Computed values

r²SCAN+rVV10 gives KSb₂Se₄ (space group No. 2) a density of 4.85 g/cm³, an energy above competing phases of -3 meV/atom and a cohesive energy of 3.04 eV/atom. r²SCAN predicts that B2 ZrCo (space group Pm-3m) has a density of 7.54 g/cm³, an energy above competing phases of -128 meV/atom, a cohesive energy of 5.53 eV/atom and a states at Fermi level of 0.52 per eV per atom. As measured, ZrCo (Pm-3m) has a density of 7.7 g/cm³. r²SCAN gives Ba₂GeAs₂ (space group No. 14) a density of 5.18 g/cm³, an energy above competing phases of -15 meV/atom and a cohesive energy of 3.83 eV/atom. r²SCAN+rVV10 gives PbTe₃ (space group No. 123) a density of 7.40 g/cm³, an energy above competing phases of 63 meV/atom, a cohesive energy of 2.84 eV/atom and a states at Fermi level of 0.34 per eV per atom. r²SCAN gives Ti2W2C3 (space group R-3m) a density of 10.71 g/cm³, an energy above competing phases of 15 meV/atom, a cohesive energy of 7.50 eV/atom and a states at Fermi level of 0.37 per eV per atom. r²SCAN gives Zn₂Mg₆La (space group No. 123) a density of 3.38 g/cm³, an energy above competing phases of 4 meV/atom, a cohesive energy of 2.07 eV/atom and a states at Fermi level of 0.45 per eV per atom. r²SCAN predicts that Ni₄Zr₃Ge₄ (space group No. 71) has a density of 8.06 g/cm³, an energy above competing phases of -11 meV/atom, a cohesive energy of 5.41 eV/atom and a states at Fermi level of 0.28 per eV per atom. r²SCAN predicts that SnLa₃O₆ (space group No. 148) has a density of 5.99 g/cm³, an energy above competing phases of 104 meV/atom and a cohesive energy of 6.34 eV/atom. r²SCAN+D4 gives α-molybdic oxide (space group No. 62) a density of 4.76 g/cm³ and an energy above competing phases of 26 meV/atom. In experiments on MoO3 (Pnma), the density is 4.692 g/cm³ (orthorhombic). r²SCAN predicts that SnBa₂ (space group No. 62) has a density of 4.90 g/cm³, an energy above competing phases of -63 meV/atom and a cohesive energy of 3.20 eV/atom. r²SCAN gives Au₄Pd₇Dy (space group No. 2) a density of 14.25 g/cm³, an energy above competing phases of 11 meV/atom and a states at Fermi level of 0.30 per eV per atom. r²SCAN+rVV10 predicts that AlIn₂P₃ (space group No. 119) has a density of 4.09 g/cm³, an energy above competing phases of 15 meV/atom and a cohesive energy of 3.75 eV/atom. r²SCAN gives LaBa₄O₅ (space group No. 166) a density of 6.31 g/cm³, an energy above competing phases of 33 meV/atom, a cohesive energy of 5.46 eV/atom and a states at Fermi level of 0.21 per eV per atom. r²SCAN gives MgPd3 (space group I4/mmm) a density of 9.36 g/cm³, an energy above competing phases of 9 meV/atom, a cohesive energy of 3.96 eV/atom and a states at Fermi level of 0.49 per eV per atom. r²SCAN+rVV10 gives SbSiTe₃ (space group No. 148) a density of 5.43 g/cm³, an energy above competing phases of -24 meV/atom and a cohesive energy of 3.14 eV/atom. r²SCAN+rVV10 predicts that rhombohedral C60 polymer (carbon) (space group No. 166) has a density of 2.02 g/cm³, an energy above competing phases of 436 meV/atom and a cohesive energy of 7.27 eV/atom. Measurements on C (diamond, Fd-3m) find a cohesive energy of 712.3 kJ/mol. Measurements on C (phase not stated) find a density of 3.5 g/cm³ (293 K, higher of two allotrope values). r²SCAN predicts that Tc₂P₃ (space group No. 12) has a density of 6.69 g/cm³, an energy above competing phases of -6 meV/atom, a cohesive energy of 5.13 eV/atom and a states at Fermi level of 0.27 per eV per atom. r²SCAN+rVV10 gives α-Zn₂BaAs₂ a density of 6.09 g/cm³, an energy above competing phases of -121 meV/atom and a cohesive energy of 3.19 eV/atom. r²SCAN gives barium metavanadate (space group No. 62) a density of 4.52 g/cm³, an energy above competing phases of 33 meV/atom and a cohesive energy of 5.97 eV/atom. r²SCAN gives zirconium monoarsenide (space group No. 109) a density of 6.70 g/cm³, a cohesive energy of 5.48 eV/atom and a states at Fermi level of 0.346 per eV per atom. r²SCAN+rVV10 gives Ga₂Ag₂TeS₃ (space group No. 5) a density of 5.18 g/cm³, an energy above competing phases of 24 meV/atom and a cohesive energy of 3.52 eV/atom. r²SCAN gives PtZr₂Si₂ (space group No. 12) a density of 8.42 g/cm³, an energy above competing phases of 40 meV/atom, a cohesive energy of 6.37 eV/atom and a states at Fermi level of 0.46 per eV per atom. r²SCAN+D4 predicts that PrTeSe2 (space group Cmcm) has a density of 6.49 g/cm³, an energy above competing phases of 43 meV/atom and a states at Fermi level of 0.17 per eV per atom. r²SCAN predicts that GaZr₃C₂ (space group No. 194) has a density of 6.46 g/cm³, an energy above competing phases of 0 meV/atom, a cohesive energy of 6.77 eV/atom and a states at Fermi level of 0.24 per eV per atom. r²SCAN predicts that MgNa₂SiO₄ (space group No. 7) has a density of 2.68 g/cm³, an energy above competing phases of -9 meV/atom and a cohesive energy of 5.16 eV/atom. r²SCAN gives Cu₄Ti₃ (space group No. 139) a density of 6.89 g/cm³, an energy above competing phases of -3 meV/atom, a cohesive energy of 4.37 eV/atom and a states at Fermi level of 0.35 per eV per atom. r²SCAN gives CuCo₂Y₂ (space group No. 71) a density of 6.62 g/cm³, an energy above competing phases of 64 meV/atom, a cohesive energy of 4.43 eV/atom and a states at Fermi level of 0.52 per eV per atom. r²SCAN+rVV10 gives LaCuGe2 (space group Cmcm) a density of 7.27 g/cm³, an energy above competing phases of -19 meV/atom, a cohesive energy of 4.82 eV/atom and a states at Fermi level of 0.27 per eV per atom. r²SCAN predicts that K2Pb2O3 (space group I213) has a density of 5.95 g/cm³, an energy above competing phases of -55 meV/atom and a cohesive energy of 3.69 eV/atom. When it is measured, the density is 5.98 g/cm³ (cubic). r²SCAN+rVV10 gives ordered Mg₀.₅Hg₀.₅Te (space group No. 115) a density of 5.86 g/cm³, an energy above competing phases of 15 meV/atom and a cohesive energy of 2.47 eV/atom. r²SCAN gives CuNa₂O₂ (space group No. 71) a density of 3.64 g/cm³, an energy above competing phases of 25 meV/atom and a cohesive energy of 3.57 eV/atom. r²SCAN+rVV10 gives Tl2ThSe3 (space group P21/m) a density of 7.61 g/cm³, an energy above competing phases of 18 meV/atom and a cohesive energy of 4.44 eV/atom.